Relaxed structures from a DFT study of the reaction TiBr4* → TiBr3* + Br* on Al-terminated γ-TiAl(110) precovered with 8.8 H per nm²

They can include metastable forms and reference structures, such as a clean host or a free molecule. Learned potentials proposed many of the starting structures, and made any amorphous part.

A slab (Al48H12Ti36), relaxed in rev-vdW-DF2 with the first 48 atoms held:
96
Lattice="12.1905 0 0 -4.0635 11.2331 0 0 0 25" pbc="T T F"
Al 0 1.404 6
Al 4.064 1.404 6
Al 8.127 1.404 6
Al 0 4.212 6
Al 4.064 4.212 6
Al 8.127 4.212 6
Al 0 7.021 6
Al 4.064 7.021 6
Al 8.127 7.021 6
Al 0 9.829 6
Al 4.064 9.829 6
Al 8.127 9.829 6
Ti 2.032 0 7.404
Ti 6.095 0 7.404
Ti 10.159 0 7.404
Ti 2.032 2.808 7.404
Ti 6.095 2.808 7.404
Ti 10.159 2.808 7.404
Ti -2.032 5.617 7.404
Ti 2.032 5.617 7.404
Ti 6.095 5.617 7.404
Ti -2.032 8.425 7.404
Ti 2.032 8.425 7.404
Ti 6.095 8.425 7.404
Al 0 1.404 8.808
Al 4.064 1.404 8.808
Al 8.127 1.404 8.808
Al 0 4.212 8.808
Al 4.064 4.212 8.808
Al 8.127 4.212 8.808
Al 0 7.021 8.808
Al 4.064 7.021 8.808
Al 8.127 7.021 8.808
Al 0 9.829 8.808
Al 4.064 9.829 8.808
Al 8.127 9.829 8.808
Ti 2.032 0 10.212
Ti 6.095 0 10.212
Ti 10.159 0 10.212
Ti 2.032 2.808 10.212
Ti 6.095 2.808 10.212
Ti 10.159 2.808 10.212
Ti -2.032 5.617 10.212
Ti 2.032 5.617 10.212
Ti 6.095 5.617 10.212
Ti -2.032 8.425 10.212
Ti 2.032 8.425 10.212
Ti 6.095 8.425 10.212
Al 0.04 1.403 11.6
Al 4.035 1.417 11.596
Al 0.014 4.225 11.609
Al 8.119 4.167 11.627
Al 4.056 4.251 11.611
Al -0.026 7.008 11.602
Al 8.138 6.994 11.605
Al 4.084 7.059 11.637
Al -0.023 9.823 11.585
Al 8.153 9.823 11.597
Al 8.118 1.39 11.655
Al 4.06 9.839 11.657
Ti 2.044 2.863 13.001
Ti 2.034 5.715 13.031
Ti -1.979 11.18 13.036
Ti 5.923 0.002 13.098
Ti 5.969 2.803 13.089
Ti 10.273 2.771 13.072
Ti 6.15 5.625 13.085
Ti 10.098 5.564 13.065
Ti -2.047 8.375 13.066
Ti 6.251 8.42 13.098
Ti 1.88 8.477 13.075
Ti 6.204 11.226 13.07
Al 8.116 1.361 14.291
Al 8.133 4.077 14.295
Al -0.033 6.979 14.33
Al 4.052 7.134 14.302
H -1.953 9.782 14.331
Al 4.064 9.855 14.298
Al 0.237 1.401 14.375
Al 3.842 1.443 14.379
H 5.664 1.403 14.383
H 10.595 1.384 14.353
Al 0.145 4.248 14.35
H 5.766 4.234 14.365
H 10.461 4.183 14.352
Al 3.907 4.304 14.366
H -2.106 6.974 14.361
H 6.363 7.01 14.386
H 1.913 7.08 14.353
H 1.728 9.841 14.394
H 6.359 9.832 14.38
Al 8.221 9.829 14.36
Al 8.185 6.952 14.745
Al -0.086 9.805 14.748
H 8.213 6.967 16.348
H -0.127 9.809 16.352
